Compound & Space group & System & Theory & Mass-weighted structural difference ΔQ = (Σ m_i ΔR_i²)^½ between charge states -1 and -2 [amu^½ Å] & Largest atom displacement on changing charge state, -1/-2 [Å] \\
\hline
4H-SiC & P6_3mc & Mg incorporated on the Si sublattice next to C on the Si site, on the quasi-cubic site of Si and the quasi-cubic site of Si, net spin 1 μB at charge -1 and 0 μB at charge -2 & DD-r2SCAN & 0.79 & 0.08 \\